Calculated properties

Within r2SCAN+rVV10, AlCl3/α-Al2O3(0001) (clean surface) (undissociated, 0.73 molecules/nm²) (remark: not checked against measurements) is found to have an adsorption energy relative to ½ Al2Cl6 of -4.98 eV. The reaction InCH3(g) → InCH3* (adsorption of a growth species) on H-covered AlN(0001)-2×2 with N adatoms (1.00 nm² cell) was studied in rev-vdW-DF2//r2SCAN+rVV10 (remark: not checked against measurements; a bond of the slab itself opens), where its E_ads (negative for exothermic adsorption) equals -1.22 eV. Within vdW-DF2, AlMe3 adsorbed on TiN(111), with a full layer of NH in the places of the next N (coverage 1.08 per nm², intact) (remark: not checked against measurements; an idealized termination) is found to have a ΔE_ads relative to ½ Al2(CH3)6(g) of -0.26 eV. Within r2SCAN+rVV10, AlMe2Cl adsorbed on fluorinated monoclinic HfO2(001), with 7.6 bridging F per nm² (undissociated, 0.95 molecules/nm²) (remark: not checked against measurements; one of several forms of this termination; the surface is metastable, as it has a lower form) is found to have an adsorption energy relative to ½ [AlMe2Cl]2 of -1.43 eV. AlMe3 adsorbed on 4H-SiC(000-1), with one H on each top C atom (coverage 1.02 per nm², intact) was studied in ωB97M-V//r2SCAN+rVV10 (remark: not checked against measurements), where its ΔE_ads relative to ½ Al2(CH3)6(g) equals -0.05 eV. Within r2SCAN+rVV10, AlMe3 adsorbed on bare Al(111) (coverage 0.91 per nm², intact) (remark: this method missed its lab check) is found to have a ΔE_ads relative to ½ Al2(CH3)6(g) of -0.12 eV. AlMe2Cl adsorbed on diamond(100)-(2×1), with one H on each dimer atom (undissociated, 0.99 molecules/nm²) was studied in rev-vdW-DF2//r2SCAN+rVV10 (remark: not checked against measurements), where its adsorption energy relative to ½ [AlMe2Cl]2 equals 0.24 eV. Within ωB97M-V//r2SCAN+rVV10, AlMe2Cl adsorbed on amorphous SiO2 with 2.1 OSiMe3 and 2.1 OH per nm² (undissociated, 0.69 molecules/nm²) (remark: not checked against measurements; distant slab atoms move, so it may depend on the cell's size; one small patch, and a learned potential made the glass; the surface is metastable, as it has a lower form) is found to have an adsorption energy relative to ½ [AlMe2Cl]2 of -0.71 eV. Within r2SCAN+rVV10 on rescaled rev-vdW-DF2 geometries, atomic O on the Rh(110) surface (1.6 O atoms/nm², most stable site) (remark: the same calculation in rev-vdW-DF2 missed its lab check on pure metals) is found to have an energy of adsorption per O atom from H2O gas with release of H2 gas (negative for an exothermic process) of 0.14 eV. Within HSE06-D3//r2SCAN+rVV10, AlMe3 adsorbed on Si(100)-(2×1), with one OH and one H on each dimer, and every OH on the same side of the row (undissociated, 0.85 molecules/nm²) (remark: not checked against measurements; at best metastable, as a reacted form is lower in r2SCAN+rVV10) is found to have a ΔE_ads relative to ½ Al2(CH3)6(g) of -0.78 eV. The reaction GaCH3(g) → GaCH3* (adsorption of a growth species) on hydrogen-covered GaP(001)-(2×2) surface (one H on each dimer, 1.18 nm² cell) was studied in r2SCAN+rVV10 (remark: not checked against measurements), where its adsorption energy (negative if bound) equals -0.91 eV. The reaction GaCl(g) → GaCl* (adsorption of a growth species) on clean InN(11-20) (1.40 nm² cell) was studied in HSE06-D3(BJ)//r2SCAN+rVV10 (remark: not checked against measurements), where its E_ads (negative for exothermic adsorption) equals -2.47 eV.